First-principles data

1. Co₃Ti₂ in I4/mmm, lattice parameters set to Fe₂Co₃ values: DFT (LDA) DOS within ~0.2 eV of EF 0.895 states/eV per atom, near-EF spin polarization -19.56 %, highest spin magnetic moment among all atomic sites 0.321 μB
2. B₂Ga₂Al₃As₇ in R3m: DFT (r2SCAN) wavenumber of the lowest-lying optical phonon at the Brillouin zone centre (negative if imaginary) 41.68 1/cm